formula & symmetry & method & result \\
\hline
ScPd$_{15}$Cu$_4$ & P4/mmm & r²SCAN & Sc 3d contribution to N(E$_F$) in states per eV per Sc atom 0.24; Pd 4d contribution to N(E$_F$) in states per eV per Pd atom 1.08; Cu 3d contribution to N(E$_F$) in states per eV per Cu atom 0.15 \\
Ba$_8$InAl$_2$ & Immm & r²SCAN & Ba 5d contribution to N(E$_F$) in states per eV per Ba atom 0.37; In 5s contribution to N(E$_F$) in states per eV per In atom 0.011; In 5p contribution to N(E$_F$) in states per eV per In atom 0.72; Al 3p contribution to N(E$_F$) in states per eV per Al atom 0.44 \\